Computed values

compound & space group & system & functional & remark & surface energy σ [J/m2] & expt. \\
\hline
zinc-blende InSb & F-43m & (110) surface, 13.8 Å film & PET-MAD-S 1.6 (machine-learned potential) & - & 0.5 & - \\
cubic intermetallic Mn$_3$Al(110) surface & Fm$\bar{3}$m, No. 225 & 6.1 Å film & SevenNet-l3i5 (machine-learned potential) & not the ground state & 1.8 & - \\
FeB-type HfSi(100) surface & - & 10.3 Å film & PET-OMat-S (machine-learned potential) & - & 2.3 & - \\
trigonal GeMg$_2$Se$_3$(11$\bar{2}$0) surface & P$\bar{3}$m1, No. 164 & 7.9 Å film & GGA-PBE & - & 0.4 & - \\
scheelite-type NaO$_4$I(001) surface & - & 5.7 Å film & PET-OMat-S (machine-learned potential) & - & 0.2 & - \\
LiNbO3-type LiTaO$_3$(11$\bar{2}$0) surface & - & 10.4 Å film & MACE-MPA-0 (machine-learned potential) & - & 1.2 & - \\
orthorhombic NiGe(100) surface & - & 5.3 Å film & PET-OMat-S (machine-learned potential) & - & 1.5 & - \\
orthorhombic ordered Sn$_{0.5}$Si$_{0.5}$O$_2$(100) surface & Pmn2$_1$, No. 31 & 4.5 Å film & GGA-PBE & - & 1.4 & - \\
rhombohedral ordered PbS$_{0.5}$Se$_{0.5}$(11$\bar{2}$0) surface & R3m, No. 160 & 4.2 Å film & DFT-LDA & - & 0.3 & - \\
monoclinic ordered Hf$_{0.5}$Zr$_{0.5}$O$_2$(010) surface & Pc, No. 7 & 5.0 Å film & DFT-LDA & - & 2.0 & - \\
trigonal gallium aluminum antimonide GaAl$_2$Sb$_3$(11$\bar{2}$0) surface & P3m1, No. 156 & 6.5 Å film & WC & doubtful: it includes the strain energy of another functional's geometry & 0.7 & - \\
tetragonal lanthanum silver cobalt germanide LaAgCoGe$_2$(100) surface & I$\bar{4}$m2, No. 119 & 4.2 Å film & GGA-PBEsol & - & 1.2 & - \\
monoclinic nickel tin antimonide Ni$_3$Sn$_2$Sb$_2$(001) surface & C2/m, No. 12 & 15.1 Å film & SevenNet-l3i5 (machine-learned potential) & - & 0.5 & - \\
cubic GaSb(110) surface & - & 13.0 Å film & GGA-PBEsol & - & 0.6 & - \\
monoclinic In$_2$Al$_2$BAs$_5$(010) surface & Cm, No. 8 & 6.0 Å film & GGA-PBEsol & - & 0.7 & - \\
Si2CGe & Cm & (010) surface, 5.2 Å film & GGA-PBE & - & 1.1 & - \\
alpha-Ga$_2$O$_3$(0001) surface & - & 9.0 Å film & PBE+D3 & doubtful: it includes the strain energy of another functional's geometry & 1.3 & - \\
strontiofluorite (SrF$_2$) & - & (111)-oriented surface, 10.0 Å film & GGA-PBEsol & - & 0.4 & surface energy 0.356 J/m² (single crystal, (111) face, cleavage) \\
trigonal lithium hafnium fluoride Li$_2$HfF$_6$(11$\bar{2}$0) surface & P$\bar{3}$1m, No. 162 & 5.0 Å film & WC & doubtful: it includes the strain energy of another functional's geometry & 0.5 & - \\
tetragonal niobium nitride NbN(110) surface & I4$_1$md, No. 109 & 6.2 Å film & TPSS & doubtful: it includes the strain energy of another functional's geometry & 3.0 & - \\
orthorhombic magnesium cadmium zinc telluride Mg$_2$CdZn$_2$Te$_5$(010) surface & Imm2, No. 44 & 4.4 Å film & r2SCAN meta-GGA & - & 0.3 & - \\
tetragonal intermetallic PdZnAl$_4$(100) surface & I422, No. 97 & 9.3 Å film & PET-OMAD-S (machine-learned potential) & - & 1.2 & - \\
orthorhombic magnesium iron fluoride MgFeF$_4$(010) surface & Cmmm, No. 65 & 3.4 Å film & MACE-MPA-0 (machine-learned potential) & - & 0.6 & - \\
tetragonal intermetallic RuCuAl$_2$(110) surface & P4/mmm, No. 123 & 8.6 Å film & GGA-PBEsol & - & 1.9 & - \\